DFT results

Calculations on Ba2Ca3Sb3As in No. 193 with DFT-r2SCAN yield a ΔH_f of -1.15 eV atom⁻¹.
Calculations on Mn4AsBr5 in No. 5 with r2SCAN+U+rVV10 yield a ΔH_f of -0.91 eV atom⁻¹.
Calculations on Ba5Ga5Sn in P-6m2 with DFT-r2SCAN yield a ΔH_f of -0.60 eV atom⁻¹.
Calculations on V4C2N in No. 11 with DFT-r2SCAN yield a ΔH_f of -0.78 eV atom⁻¹.
Calculations on Li7NbN4 in No. 121 with DFT-r2SCAN yield a ΔH_f of -0.85 eV atom⁻¹.
With r2SCAN+rVV10, we obtain for Au3TaS4 in No. 146 a ΔH_f of -0.36 eV atom⁻¹.
With DFT-r2SCAN, we obtain for LaYbAlO4 in No. 107 a ΔH_f of -3.46 eV atom⁻¹.
With r2SCAN+U, we obtain for Li3CoCr2O6 in No. 12 a ΔH_f of -2.17 eV atom⁻¹.
With DFT-r2SCAN, we obtain for YNiAl in P-62m a ΔH_f of -0.59 eV atom⁻¹.
With DFT-r2SCAN, we obtain for KFeF3 in No. 140 a ΔH_f of -2.69 eV atom⁻¹.
Calculations on Co(HF2)3 in C2/m with r2SCAN+U yield a ΔH_f of -1.79 eV atom⁻¹.
Calculations on NpPuAs3Te in No. 11 with DFT-r2SCAN yield a ΔH_f of -1.02 eV atom⁻¹.
Calculations on calcite-type CrBO3 with r2SCAN+U yield a ΔH_f of -2.55 eV atom⁻¹.
Calculations on H2Si3O5 in Ama2 with DFT-r2SCAN yield a ΔH_f of -2.23 eV atom⁻¹.
Calculations on marcasite-type NiSb2 with DFT-r2SCAN yield a ΔH_f of -0.19 eV atom⁻¹. When it is measured, the formation enthalpy is -0.256 eV/atom (ε).
With r2SCAN+rVV10, we obtain for AgCu3S5 in No. 160 a ΔH_f of -0.07 eV atom⁻¹.
Calculations on CrVO4 in No. 109 with DFT-PBE yield a ΔH_f of -2.14 eV atom⁻¹.
With DFT-PBE, we obtain for UBeSi in No. 194 a ΔH_f of -0.22 eV atom⁻¹.
Calculations on CdNi2F9 in No. 143 with r2SCAN+U yield a ΔH_f of -1.84 eV atom⁻¹.
With r2SCAN+D4, we obtain for PH2Cl in No. 62 a ΔH_f of -0.28 eV atom⁻¹.
With PBE+D3, we obtain for ScTiAsSe2 in R3m a ΔH_f of -1.21 eV atom⁻¹.
With DFT-PBE, we obtain for Sr7LaAs6 in No. 146 a ΔH_f of -1.18 eV atom⁻¹.
Calculations on C15 Laves phase BaPd2 in Fd-3m with DFT-PBE yield a ΔH_f of -0.61 eV atom⁻¹.
With DFT-r2SCAN, we obtain for LiMnPdAs in No. 67 a ΔH_f of -0.46 eV atom⁻¹.
Calculations on TlCu2S2 in I4/mmm with DFT-r2SCAN yield a ΔH_f of -0.35 eV atom⁻¹.
With DFT-r2SCAN, we obtain for GdRu3B2 in No. 191 a ΔH_f of -0.48 eV atom⁻¹.
Calculations on Mg3MnO4 in No. 59 with r2SCAN+rVV10 yield a ΔH_f of -2.67 eV atom⁻¹.
With r2SCAN+rVV10, we obtain for Na2Tl2SI2 in No. 139 a ΔH_f of -0.94 eV atom⁻¹.
With DFT-PBE, we obtain for TaBeB in No. 194 a ΔH_f of -0.67 eV atom⁻¹.
With DFT-PBE, we obtain for CaIr4B4 in P42/n a ΔH_f of -0.49 eV atom⁻¹.
With r2SCAN+rVV10, we obtain for (PHF2)(HPOF2) in No. 2 a ΔH_f of -1.80 eV atom⁻¹.
With DFT-r2SCAN, we obtain for SrAg2SiS4 in No. 121 a ΔH_f of -1.02 eV atom⁻¹.